r2SCAN+rVV10, with independent particles predicts that Ga₂Zn (Fddd) has an extinction coefficient k of the film at 365 nm of 4.58 and a film n at 365 nm of 0.86. r²SCAN gives a (201̄) slab of Ti₃HfN (Pm) an E_surf of 2.31 J m-2. PBE0 predicts that Al₆Sr₂O₁₁ (Pnnm) has a net magnetization of 0.00 μB per atom. r²SCAN gives the (10-13) surface of MnCuGa (P63/mmc) a vacuum work function of 4.18 eV. r2SCAN+rVV10 predicts that Ba4SI3 (P2/c) has a reflectance difference between polarizations at 1550 nm of 12 points. Boltzmann equation in r2SCAN predicts that InCu₂BS₄ (I4̄) has a fractional contribution of intermode tunnelling to κph at T = 300 K from the phonon Boltzmann equation in r2SCAN of 3.43 %, a ratio of maximum to minimum directional lattice thermal conductivity at 300 K from the Boltzmann transport equation with the r2SCAN functional of 1.03, a lowest directional κL at 300 K (r2SCAN, phonon BTE) of 4.26 W/m-K, a r2SCAN average phonon linewidth-to-frequency ratio at 300 K of 3.6 % and a directionally averaged lattice contribution to the thermal conductivity at 300 K (DFT, r2SCAN) of 4.34 W/m-K. r2SCAN+rVV10 gives bismuth-V a net magnetization of 0.00 μB per atom. r2SCAN+U, with HSE06's ε∞ gives Ba₂NiO₆H₆ (P2₁/c) a maximum zone-center phonon frequency with LO-TO splitting of 3738 1/cm and a static birefringence Δn(0) of 0.51. PBEsol, with HSE06's band energies gives SnGaO₃ (P3̄1m) a weighted electron mobility μ(m*_DOS/me)^(3/2) of 29 cm2/V·s and a mobility of electrons parallel to the crystallographic c axis of 200 cm2/V·s. r2SCAN+rVV10 predicts that Bi₃Y₂La₃ (P6₃/mcm) has an energy width of the hyperbolic regime of 0.00 eV, a chroma in the L*a*b* color space of 9, a CIELAB lightness of 67, a CIELAB red–green component of 6, a b* value of -7 and a lowest principal plasma energy of 1.28 eV. r²SCAN gives MgCa₂Sr (P4mm) a r2SCAN resistivity of a square wire of width 8 nm at 300 K, including any spin-orbit correction of 28.1 micro-ohm cm, an electron transport relaxation time τtr at 300 K (Drude model, r2SCAN, incl. any SOC correction) of 19.1 fs, a phonon contribution to the electrical resistivity at 77 K (Ziman formula) of 2.92 micro-ohm cm, a plasma frequency (r2SCAN, with any SOC correction) of 4.07 eV, a temperature coefficient of the phonon-limited resistivity at 300 K (r2SCAN, with any spin-orbit correction) of 0.350 % per K and a ratio of worst-direction to best-direction resistivity in r2SCAN, after any SOC correction of 1.10. r²SCAN predicts that Sc4SbS2 (Cmcm) has a cell volume per atom of 20.4 Å³/atom. r2SCAN+rVV10 gives Na3VOS3 (Pnma) a B0 of 32 GPa. the study of a defect (r2SCAN+rVV10, against HSE06's band edges, with one trapped carrier's self-interaction removed) predicts that P on S's site in Cd2ZnS3 (Cc) has a mid-gap defect formation energy in the most favourable chemical-potential limit of 1.07 eV. r2SCAN+U predicts that a (100) slab of NiAs₂O₄ (P4₂/mbc) has an E_surf of 0.47 J m-2. PBEsol, with HSE06's band energies predicts that CaIn2P2 (P63/mmc) has a hole momentum relaxation time of 45 fs, a mobility of holes in the c direction for tetragonal, trigonal or hexagonal symmetry of 710 cm2/V·s, a mobility of holes along the most favourable axis, computed using full matrix elements of 710 cm2/V·s, a p-type Seebeck coefficient magnitude predicted by that model for 10¹⁸ carriers/cm³ of 320 uV/K, a density of states effective mass m*d of holes from HSE06 bands of 0.39 mₑ and an ab-plane electron mobility μe for tetragonal, trigonal or hexagonal symmetry of 330 cm2/V·s. r2SCAN+rVV10 predicts that antifluorite sodium sulphide (Fm3̄m) has an E_form of -1.27 eV per atom. As measured, Na2S (Fm-3m) has a formation enthalpy of -89.8 kcal/mol (291 K). r²SCAN gives the (11-22) surface of β-Nb2C (P-31m) a vacuum work function of 3.68 eV. r²SCAN predicts that ZnLa₃O (Cmcm) (spin-orbit: if heavy) has a ρph(300 K) along the best-conducting direction (r2SCAN, SOC-corrected where applicable) of 94.38 micro-ohm cm, a ratio of worst-direction to best-direction resistivity in r2SCAN, after any SOC correction of 1.26, a phonon contribution to the electrical resistivity at 77 K (Ziman formula) of 23.20 micro-ohm cm, a temperature coefficient of the phonon-limited resistivity at 300 K (r2SCAN, with any spin-orbit correction) of 0.345 % per K, an electron transport relaxation time τtr at 300 K (Drude model, r2SCAN, incl. any SOC correction) of 5.4 fs and a plasma frequency (r2SCAN, with any SOC correction) of 2.88 eV. G0W0 with the Bethe-Salpeter equation (from r2SCAN) predicts that CsAsOF₄ (P2₁/c) has a calculated optical band gap (G0W0-BSE) of 6.28 eV, a G0W0-BSE energy of the first direct exciton of 6.31 eV and a calculated exciton binding energy Eb accounted for in the optical band gap of 2.34 eV. harmonic phonons in HSE06 (with PBEsol+U's Born charges) gives MgFeSn2O6 (P1) a mean phonon wavenumber at the HSE06 level of 364 1/cm, a HSE06 zero-point energy of 67.7 meV per atom, a minimum phonon frequency over cell-doubling q-points from HSE06 (negative values denote imaginary frequencies) of 71 1/cm, a maximum phonon frequency (HSE06) of 672 1/cm, a one-dimensional root-mean-square displacement of magnesium at 0 K (HSE06) of 0.0511 Å and an average force constant of magnesium (HSE06) of 138.9 N/m. Meep, on r2SCAN with the gap of HSE06 predicts that Ca3SiO5 (P63mc) has a metalens zone efficiency at 365 nm of 32.8 %. r²SCAN predicts that Zn₂CdMg₂S₅ (I4̄m2) has a clamped-ion permittivity ε∞ computed with the r2SCAN functional of 4.70. r²SCAN gives ZrGe₂O₆ (P4₂/mnm) an E_form of -2.35 eV per atom.